Computed values

WCu3 (P-1) by DFT (r2SCAN) → volume 12.7 Å³/atom
Rb7TlGe7SiTe12 (R3) by r2SCAN+rVV10 → volume 36.2 Å³/atom
Ba3Sm4O9 (C2/m) by r2SCANh → volume 17.4 Å³/atom
HfTiO4 (I4_1/a) by DFT (r2SCAN) → volume 10.6 Å³/atom
inverse spinel NiFe2O4 (P4_122) by hybrid DFT (HSE06) → volume 10.3 Å³/atom
Mn3NiSi4 (P2_1) by DFT (r2SCAN) → volume 11.5 Å³/atom
AlGe4 (Pmma) by DFT (r2SCAN) → volume 21.6 Å³/atom
Ca3RuInP4 (P-4m2) by DFT (r2SCAN) → volume 22.3 Å³/atom
MnMoBO4 (P2_1) by hybrid DFT (HSE06) → volume 10.2 Å³/atom
FeGaB (Pmmm) by DFT (r2SCAN) → volume 11.3 Å³/atom
Cu3HfO5 (P2_1) by DFT (r2SCAN) → volume 10.8 Å³/atom
InVO3 (P2_1/c), spin-unpolarized by r2SCAN+U → volume 18.4 Å³/atom
Zr2AgB3 (P-3m1) by DFT (r2SCAN) → volume 12.7 Å³/atom
BaCu2NbN3 (Cmc2_1), spin-unpolarized by DFT (r2SCAN) → volume 15.8 Å³/atom
Ti2Ni3As4 (P21/m) by r2SCAN+rVV10 → volume 14.7 Å³/atom
Cr4Tc2NiAl2B6 (Cmmm) by DFT (PBEsol) → volume 9.4 Å³/atom
CuHg3AlO5 (P-1) by r2SCAN+rVV10 → volume 14.3 Å³/atom
ScSi2O6 (C2/m) by DFT (r2SCAN) → volume 13.9 Å³/atom
GeSiS4 (I-4) by DFT (r2SCAN) → volume 23.3 Å³/atom
FePdAs (P4/nmm) by DFT (PBEsol) → volume 13.6 Å³/atom
LaYMgO4 (P2_1/m) by r2SCAN+rVV10 → volume 13.8 Å³/atom
V2Au3P3 (P-62m) by r2SCAN+rVV10 → volume 15.6 Å³/atom
Ba3Mn4Zn4As4Te5 (P-4m2) by r2SCAN+rVV10 → volume 26.4 Å³/atom
CuCd4O5 (C2/c) by r2SCAN+U → volume 12.5 Å³/atom